DFT results

Pt$_6$Cu$_2$Zn (#69), with the lattice vectors of Au$_6$Cu$_2$Zn; r2SCAN meta-GGA; calculated band gap 0.00 eV
C$_2$H$_8$FN$_4$O$_4$P (#9); HSE06+D3; calculated band gap 6.68 eV